First-principles data

At the r²SCAN+rVV10 level, monoclinic NH$_4$Ga(NH$_3$)F$_4$ in C2/m, no. 12 (remark: has imaginary modes; without LO-TO splitting) shows a highest zone-center phonon frequency of 3576 cm⁻¹. At the r2SCAN meta-GGA level, Pr(SO4)(OH) in P21/c (remark: without LO-TO splitting) shows a highest zone-center phonon frequency of 3686 cm⁻¹. At the r2SCAN meta-GGA level, BaHf(PO4)2 in P-3 (remark: without LO-TO splitting) shows a highest zone-center phonon frequency of 1199 cm⁻¹. At the r2SCAN meta-GGA level, orthorhombic AgSnSbS$_4$ in Imma, no. 74 (remark: has imaginary modes; without LO-TO splitting) shows a highest zone-center phonon frequency of 311 cm⁻¹. According to r2SCAN meta-GGA, rhombohedral K$_2$Pb(SO$_4$)$_2$ in R$\bar{3}$m, no. 166 (remark: without LO-TO splitting) has a highest zone-center phonon frequency of 1142 cm⁻¹. According to r2SCAN meta-GGA, hexagonal Pt$_2$B in P6$_3$/mmc, no. 194 (remark: has imaginary modes; without LO-TO splitting) has a highest zone-center phonon frequency of 515 cm⁻¹. According to r²SCAN+rVV10, monoclinic ZnMnGa$_4$Se$_8$ in C2, no. 5 (remark: without LO-TO splitting) has a highest zone-center phonon frequency of 265 cm⁻¹. According to r²SCAN+rVV10, orthorhombic As$_2$S$_5$ in Fdd2, no. 43 (remark: without LO-TO splitting) has a highest zone-center phonon frequency of 507 cm⁻¹. According to r²SCAN+U, triclinic BaAlCr$_2$O$_8$ in P1, no. 1 (remark: has imaginary modes; without LO-TO splitting) has a highest zone-center phonon frequency of 987 cm⁻¹. At the r²SCAN+rVV10 level, cubic Rb$_2$SeCl$_6$ in Fm$\bar{3}$m, no. 225 (remark: without LO-TO splitting) shows a highest zone-center phonon frequency of 291 cm⁻¹. According to r2SCAN meta-GGA, Li2BaSiO4 in P63cm (remark: without LO-TO splitting) has a highest zone-center phonon frequency of 986 cm⁻¹. According to r2SCAN meta-GGA, orthorhombic Ba$_3$Y$_2$WO$_9$ in Immm, no. 71 (remark: has imaginary modes; without LO-TO splitting) has a highest zone-center phonon frequency of 832 cm⁻¹. According to r2SCAN meta-GGA, Y4RhAl in F-43m (remark: without LO-TO splitting) has a highest zone-center phonon frequency of 241 cm⁻¹. At the r2SCAN meta-GGA level, orthorhombic Lu$_3$AlO$_6$ in Cmc2$_1$, no. 36 (remark: without LO-TO splitting) shows a highest zone-center phonon frequency of 768 cm⁻¹. At the r2SCAN meta-GGA level, trigonal Mg$_4$V$_2$O$_9$ in P$\bar{3}$c1, no. 165 (remark: without LO-TO splitting) shows a highest zone-center phonon frequency of 808 cm⁻¹. At the r²SCAN+rVV10 level, trigonal Si$_2$Te$_3$ in P$\bar{3}$1m, no. 162 (remark: without LO-TO splitting) shows a highest zone-center phonon frequency of 492 cm⁻¹. At the r²SCAN+U level, monoclinic MnV$_4$O$_{12}$ in C2, no. 5 (remark: without LO-TO splitting) shows a highest zone-center phonon frequency of 1055 cm⁻¹. According to r2SCAN meta-GGA, RuOF3 in P212121 (remark: without LO-TO splitting) has a highest zone-center phonon frequency of 855 cm⁻¹. At the r²SCAN+rVV10 level, K5Te3 in I4/m (remark: without LO-TO splitting) shows a highest zone-center phonon frequency of 182 cm⁻¹. At the r²SCAN+rVV10 level, C6H6LiNO4 in P21/c (remark: without LO-TO splitting) shows a highest zone-center phonon frequency of 3445 cm⁻¹. At the r2SCAN meta-GGA level, Mg2V2O7 in C2/c (remark: without LO-TO splitting) shows a highest zone-center phonon frequency of 997 cm⁻¹. At the r2SCAN meta-GGA level, A15 Nb$_3$Ga (remark: has imaginary modes; without LO-TO splitting) shows a highest zone-center phonon frequency of 200 cm⁻¹. According to r2SCAN meta-GGA, Ca2ZnN2 in I4/mmm (remark: without LO-TO splitting) has a highest zone-center phonon frequency of 690 cm⁻¹. At the r²SCAN+U level, MnTe2O5 in Pbcn (remark: without LO-TO splitting) shows a highest zone-center phonon frequency of 785 cm⁻¹.